First-principles data

When the Cu(001)/P4mm-PbTiO$_3$(001)/Cu(001) junction in short circuit (16 cation layers, TiO$_2$-terminated bottom and PbO-terminated top, fcc Cu strained to match the film, abrupt interfaces, single domain, polarization up after spontaneous reversal from down) is calculated with HSE06 band edges on the r2SCAN+rVV10 line-up (remark: this method missed its lab check; the electrode is strained by up to 8.7%; a band edge is near the Fermi level in r2SCAN+rVV10, so carriers may spill into the film), the electron Schottky barrier height with polarization pointing away from the interface is 1.39 eV, the electron Schottky barrier height with polarization pointing toward the interface is 0.70 eV, the E$_F$ − E$_V$ at the interface that the polarisation points away from is 1.51 eV and the hole injection barrier at the electrode to which the polarization points is 2.20 eV. We ran HSE06 (partly with r2SCAN force constants) + T-matrix on a zinc-on-gallium substitution (Zn$_\text{Ga}$) in corundum-type gallium(III) oxide (in the q = -1 charge state) (remark: not checked against measurements; the defect's scattering is probably a little low; a charged defect's resonance can depend on the cell's size) and found that its f$_{res}$,min from the phonon scattering phase shifts, sharp or broad resonance is 4.0 THz. When the aqueous cleavage of the Si-O bond of Si(OH)F2-OH by HF2⁻ with NH4⁺ (3 further explicit waters, etchant at 1 mol/L, its parts already together, associative path) is calculated with PBE0-D3(BJ)/SMD//B3LYP-D4 (remark: this method missed its lab check; the change with temperature is unreliable), the log10(k$_{Eyring}$/s⁻¹) per bond at 80 °C with 1 mol/L pre-associated etchant is 6.7. When the surface reaction MoBr$_4$* + SiH$_3$* → MoBr$_3$* + SiH$_3$Br* on the mixed Mo/Si-terminated (110) surface of tetragonal MoSi$_2$ is calculated with optB88-vdW//rev-vdW-DF2 (remark: this method puts whole depositions too far uphill), the ΔE of reaction with adsorbates at infinite separation is 0.48 eV. When a near-interface O vacancy in polar-face SiO$_2$/4H-SiC interface model 3 (0.8 Å into the amorphous SiO$_2$ from interface 1, the Si face (0001) of 4H-SiC against SiO$_2$, site bonded to 2 Si) is calculated with r²SCAN (remark: one site in one model; the same calculation in HSE06 missed its lab check), the effective U for charge state +1 is -1.55 eV. We ran r²SCAN on an O atom (bonded to 1 Ga and 3 Zn; 3.89 Å from the defect) at interstitial H (charge +1; as a hydroxyl; nearest metals Zn at 2.2 Å, Ga at 2.3 Å, Zn at 2.4 Å, Zn at 2.6 Å and Ga at 2.6 Å) in amorphous oxide of Ga and Zn in the atomic ratio 1:1 (remark: such values missed their lab check; a learned potential made the glass) and found that its electric quadrupole coupling constant C_Q of the O-17 nucleus is 2.95 MHz and its electric-field-gradient (EFG) asymmetry η is 0.73. We ran r2SCAN ΔSCF on r2SCAN+rVV10 geometries on an N atom (bonded to 2 C and Hf; one of 2 alike) of intact adsorbed Hf(NMe2)4 on hydroxylated (001) surface of anatase TiO$_2$ with 4.7 terminal OH groups per nm² (surface concentration Γ = 0.78 nm⁻²) (remark: not checked against measurements; the real surface's full reconstruction is left out; at best metastable, as a reacted form is lower) and found that its N 1s XPS chemical shift vs. N bonded to 2 C and one Hf in gaseous tetrakis(dimethylamido)hafnium is -0.03 eV, its N 1s binding-energy shift excluding final-state relaxation (reference: N bonded to 2 C and Hf in the gas-phase Hf(NMe2)4 precursor) is 1.14 eV and its screening component of ΔE$_B$(N 1s) vs. N bound to 2 C and Hf in TDMAH vapor is -1.17 eV. When adsorbed C$_2$H$_6$ on Rh(100) is calculated with RPBE//rev-vdW-DF2 (remark: the same calculation in rev-vdW-DF2 missed its lab check), the chemisorption or physisorption energy (negative if bound) is 0.21 eV and the formation energy ΔE$_f$ with respect to gaseous CH$_4$ and H$_2$ is 1.04 eV. We ran LAK on r2SCAN geometries on an O atom (bonded to 4 In; 3.95 Å from the defect) at an O vacancy holding two H (charge +2; as one H on metal and a hydroxyl; the missing O was bonded to 2 In and 2 Ga; nearest metals Ga at 1.8 Å, In at 2.4 Å, Ga at 2.4 Å, In at 2.4 Å and Ga at 3.4 Å) in amorphous oxide of In and Ga in the atomic ratio 3:1 (remark: such values missed their lab check; a learned potential made the glass) and found that its electric quadrupole coupling constant C_Q of the O-17 nucleus is -2.17 MHz. We ran transition-state theory with Eckart tunneling on CCSD(T)//ωB97X-D3(BJ) on the gas-phase protolysis SiHCl2OCH3 + CH3OH → SiCl2(OCH3)2 + H2 (remark: the same calculation in ωB97M-V missed its lab check on rates) and found that its log₁₀[k$_∞$(100 °C)/(cm³ molec⁻¹ s⁻¹)] is -31.7, its log₁₀[k$_∞$(200 °C)/(cm³ molec⁻¹ s⁻¹)] is -28.2, its log₁₀[k$_∞$(300 °C)/(cm³ molec⁻¹ s⁻¹)] is -25.9 and its log₁₀[k$_∞$(400 °C)/(cm³ molec⁻¹ s⁻¹)] is -24.2. We ran rev-vdW-DF2 on Ru_6 on Si(111):CH$_3$, one CH$_3$ per outermost Si atom (most stable structure located, not reacted with the substrate) (remark: the same calculation in r2SCAN+rVV10 missed its lab check; may include a change of the surface itself; an atom lies within the surface; the lowest form lies wholly beneath the top layer; the flat form isn't level) and found that its energy per atom relative to the bulk metal is 0.63 eV, its energy released per atom on forming the adsorbed cluster from free gas-phase atoms (positive if exothermic) is 6.53 eV, its dissociation energy into adsorbed 4-atom and 2-atom clusters is 3.13 eV and its dissociation energy into adsorbed 3-atom and 3-atom clusters is 3.79 eV. We ran HSE06 on r2SCAN geometries on an O atom (bonded to 2 Ga and 1 Zn; to 1 In, 2 Ga and 1 Zn without the defect; 2.75 Å from the defect) at an O vacancy holding one H (charge -1; as H on metal; the missing O was bonded to 1 In, 1 Ga and 1 Zn; nearest metals Zn at 1.7 Å, In at 1.9 Å, Ga at 2.3 Å, Ga at 2.6 Å and Ga at 3.1 Å) in amorphous InGaZnO4 (remark: such values missed their lab check; a learned potential made the glass; it may ionize in a larger cell; metals trap two of the electrons, and in HSE06 such forms are almost never as stable as charge +1) and found that its electric quadrupole coupling constant C_Q of the O-17 nucleus is -3.98 MHz. We ran PBEsol on HSE06 geometries on a platinum-on-zinc substitution (Pt$_\text{Zn}$) in wurtzite zinc(II) oxide (charge -1, spin 1/2, about Cs symmetry, nucleus: Zn with 4 O at 1.98 to 1.99 Å, 2.85 Å from the atom with the most spin, mean of 2 alike) (remark: the sign means little, as η is near 1) and found that its ⁶⁷Zn quadrupolar coupling constant C$_Q$ is 6.04 MHz. When Ti on Hf's site next to interstitial Li in monoclinic HfO2 (P21/c) (net spin 1 μB at charge 0 and 2 μB at charge -1) is calculated with HSE (remark: such values missed their lab check), the E(q = 0, R$_{eq}$ of q = -1) − E(q = 0, R$_{eq}$ of q = 0) is 0.93 eV, the S (q = 0, from the q = -1 geometry) is 17, the ħΩ (charge 0, 0/-1 configuration coordinate) is 48 meV, the E(q = -1, R$_{eq}$ of q = 0) − E(q = -1, R$_{eq}$ of q = -1) is 0.87 eV, the S (q = -1, from the q = 0 geometry) is 17 and the ħΩ (charge -1, 0/-1 configuration coordinate) is 45 meV. When a C atom (in a molecule with no bond to the surface; bonded to O and 3 C; C-O 1.43 Å, C-C 1.52 to 1.53 Å; one of 3 alike) of intact adsorbed Hf(OtBu)4 on β-Si$_3$N$_4$(0001) surface with 6.0 NH$_2$ and 6.0 NH groups per nm² (surface concentration Γ = 0.67 nm⁻²) is calculated with PBEsol ΔSCF on r2SCAN+rVV10 geometries (remark: its lab check passed, but had no case like this), the C 1s binding energy (referenced to the vacuum level of the adsorbate-free surface, calibrated to one measured line) is 291.13 eV. We ran HSE06+D3(BJ) on interstitial H near the interface of amorphous HfO2 on monolayer MoS2 (0.5 Å into the amorphous HfO2 from interface 2, bonded to 1 O at charge +1, bonded to 1 S at charge -1) (remark: one site in one model; one charge is only metastable; this method missed its lab check; includes rebonding) and found that its mass-weighted distortion ΔQ (+1/-1) is 8.0 amu^½ Å.